First-principles data

a BiSc$_{5}$(010) slab (Cmmm, #65) (7.0 Å film) was studied in HISS (remark: doubtful: it includes the strain energy of another functional's geometry), where its surface energy equals 1.51 J/m². Within HSE06, substitutional Pd on the Cu site (PdCu) in Al$_{3}$CuNb$_{2}$ (P6$_{3}$/mmc, #194) (25% Pd) is found to have a density of states within about 0.4 eV of the Fermi level of 0.261 states/eV per atom. Within PBEsol, substitutional Al on the Si site (AlSi) in Ni$_{6}$SiS$_{2}$ (I4mm, #107) (1 in 4) is found to have a substitution energy of -0.01 eV. Within MACE-MPA-0 (machine-learned potential), CuHf$_{6}$Te$_{2}$ (P-62m, #189) (remark: without LO-TO splitting) is found to have a top optical phonon of 198 cm⁻¹. a GaZn$_{3}$Ba(100) slab (I4mm, #107) (9.0 Å film) was studied in LDA (remark: doubtful), where its work function equals 3.60 eV. Li substituting for Cu (site 1 of 2) in AuCu3 (I4/mmm) (1 in 24) was studied in PBEsol, where its substitution energy equals -0.59 eV. Within vdW-DF3-opt1, Cu6Zn5Ge (P2/m) is found to have a calculated band gap of 0.00 eV. A neutral vacancy on the Pd sublattice (VPd) in Pd$_{2}$Zr (I4/mmm, #139) (27-atom cell, Pd-rich) was studied in r2SCAN (remark: doubtful: it includes the strain energy of another functional's geometry), where its defect formation energy equals 1.85 eV. Within PBEsol, Hf substituting for In in rock-salt InAs (Fm-3m) (1 in 16) (remark: doubtful) is found to have a substitution energy of -1.36 eV. Within PBEsol, a neutral V-on-Hf antisite in Ba3Hf2VO9 (P-3m1) (30-atom cell) (remark: doubtful) is found to have a density of states within about 0.4 eV of the Fermi level of 0.250 states/eV per atom. Within r²SCAN+rVV10, the (11-20) surface of CoPtGe4 (R-3m) (4.1 Å film) is found to have a surface energy of 1.24 J/m². A neutral vacancy on the Ni sublattice (VNi) in Al$_{4}$Cu$_{2}$NiIr (Cmm2, #35) (32-atom cell, from the pure elements) was studied in PBEsol, where its defect formation energy equals 1.90 eV. Within mBEEF, substitutional Ca on the Sr site (CaSr) (4-fold site) in Mg$_{2}$Sr$_{3}$ (P4/mbm, #127) (1 in 18) is found to have a density of states within about 0.4 eV of the Fermi level of 0.992 states/eV per atom. Within PBEsol, an Au$_{2}$Nb(001) slab (I4/mmm, #139) (18.1 Å film) is found to have a surface energy of 1.27 J/m². Within PET-OMat-S (machine-learned potential), Co$_{4}$Ge$_{6}$SnSi (Cm, #8) is found to have a transverse speed of sound in a polycrystal of 2.642 km/s and an elastic Debye temperature of 356.8 K. Within PBEsol, an AgAuScY(110) slab (F-43m, #216) (9.8 Å film) is found to have a density of states within about 0.2 eV of the Fermi level of 0.966 states/eV per atom. Within MS-PBEl, a BiLaBa(100) slab (I4/mmm, #139) (9.9 Å film) is found to have a work function of 2.24 eV. Within PBEsol, a BiSnAu$_{2}$(100) slab (Pmmn, #59) (8.8 Å film) (remark: doubtful) is found to have a density of states within about 0.2 eV of the Fermi level of 0.458 states/eV per atom. The (010) surface of Y6C2PS3 (C2/m) (5.6 Å film) was studied in PBEsol, where its density of states within about 0.2 eV of the Fermi level equals 0.488 states/eV per atom. Within PET-MAD-S 1.6 (machine-learned potential), a neutral Si antisite on the Zn site (SiZn) (4-fold site) in Al$_{4}$Zn$_{3}$Sr$_{2}$Si (P-4m2, #115) (30-atom cell, from the pure elements) is found to have a defect formation energy of 0.12 eV. Substitutional Fe on the Ru site (FeRu) (site 1 of 2) in Ru$_{2}$Ca$_{2}$O$_{7}$ (Imma, #74) (1 in 8) was studied in PBEsol, where its lattice constant a equals 7.094 Å, its lattice constant b equals 9.974 Å, its lattice constant c equals 7.331 Å, its mean distance from the doped site to its 6 nearest neighbours equals 1.870 Å and its change in volume per atom equals -0.966 %. Within PET-OMat-S (machine-learned potential), a neutral V vacancy in VCo4Al5 (P4/mmm) (40-atom cell, from the pure elements) is found to have a defect formation energy of 1.47 eV. Ba2Ga2SnGeSb6 (Pm) was studied in r2SCAN, where its density of states within about 0.4 eV of the Fermi level equals 0.182 states/eV per atom and its energy of mixing from BaGaSnSb3 and BaGaGeSb3 in the P21/m structure equals 1.491 meV/atom. Within PBEsol+DMFT, a neutral vacancy on the Co sublattice (VCo) in CoSmSb$_{2}$ (P4/nmm, #129) (32-atom cell) is found to have a largest lasting moment of a d shell in the paramagnet of 0.595 μB and a largest instantaneous moment of a d shell of 1.465 μB.